compound; symmetry; method; lowest optical phonon at the zone centre (negative if imaginary) [cm⁻¹]
Mg5Pd; P4/mmm; DFT (PBEsol); 81.16
TaNbSn; I4mm; PET-MAD-S 1.6 (machine-learned potential); 130.8
Mn2Fe2Co; Fmmm; PET-OMat-S (machine-learned potential); 83.36
Mg4Sc5Rh; P4/mmm; PET-OMAD-S (machine-learned potential); 58.67